formula & case & theory & Mo–N distance (bond broken in the reaction) [Å] & Mayer bond order (MBO) of the Mo–N bond cleaved during the reaction & H–Si distance (bond broken in the reaction) [Å] & Mayer bond order (MBO) of the H–Si bond cleaved during the reaction & r(Mo–Si) for the bond made in the reaction [Å] & Mo-Si MBO (bond formed on reaction) \\
\hline
transition-state structure of the silylation Mo(N(CH3)2)4 + SiH2Cl2 = Mo(N(CH3)2)3(SiHCl2) + HN(CH3)2 in the gas phase & singlet path, step 2 of 2 & ωB97X-D3(BJ) & 2.15 & 0.51 & 2.26 & 0.44 & 3.91 & 0.10 \\